First-principles data

Co4SiGe3 (Cm) / r²SCAN / energy of formation -0.14 eV/atom
tetragonal TaWN (P4/nmm) / GGA-PBEsol / bulk modulus 344 GPa
trigonal In₂AlPAs₂ (P3m1), neutral In vacancy (site 3 of 4), 48-atom cell, from the pure elements / AM05 (remark: doubtful: it includes the strain energy of another functional's geometry) / defect formation energy 2.94 eV
(001) monoclinic W₄Mo₃ surface (C2/m), 15.6 Å film / r²SCAN / density of states within about 0.2 eV of the Fermi level 0.663 states/eV per atom
orthorhombic Sc₈P₄Se₃S (Fmm2) / SG4 (remark: doubtful: it includes the strain energy of another functional's geometry) / energy of formation -1.69 eV/atom
Au7AgIn6Sn2 (Pmm2), neutral In interstitial, 32-atom cell, from the pure elements / HSE06 (remark: doubtful: it includes the strain energy of another functional's geometry) / defect formation energy 1.30 eV
(110) orthorhombic Zr₂ZnIn surface (Pmmm), 7.4 Å film / r²SCAN / work function 4.14 eV
M'-lutetium tantalate (P2/c), Cr-for-Lu substitution, 1 in 4 / PBEsol+SOC / calculated widest gap near the Fermi level 1.635 eV / calculated gap between filled and empty levels 1.635 eV
monoclinic PbSnSSe (Cm), P-for-S substitution (site 1 of 2), 1 in 9 / r²SCAN (remark: doubtful) / substitution energy 1.30 eV
monoclinic La₃YCo₂In₂ (Cm) / GGA-PBEsol / density of states within about 0.4 eV of the Fermi level 0.772 states/eV per atom / energy of mixing from La2CoIn and Y2CoIn in the Cmcm structure -1.079 meV/atom
monoclinic CdPSe₂S (C2/m), atomically thin sheet, 1 layer / TM / hole mass (harmonic mean over directions) 0.575 m_e
(0001) hexagonal Pt₃Sn surface (P6₃/mmc), 9.2 Å film / GGA-PBEsol / density of states within about 0.2 eV of the Fermi level 0.730 states/eV per atom
monoclinic AlGaSe₃ (Cc) / PBEsol+D3(BJ) / mean electron mass 0.24 m_e
tetragonal Rh₂PtIn (P4/mmm), Cd-for-In substitution, 1 in 8 / AM05 (remark: doubtful: it includes the strain energy of another functional's geometry) / substitution energy 0.91 eV
(112̄0) rhombohedral BaSrPdAl surface (R3m), 11.0 Å film / v2-sregTM / work function 2.75 eV
ZnCdHg6S4Te2Se2 (Cm) / PBEsol0 (remark: doubtful: it includes the strain energy of another functional's geometry) / energy of mixing from CdHg3S2TeSe and ZnHg3S2TeSe in the Imm2 structure 1.795 meV/atom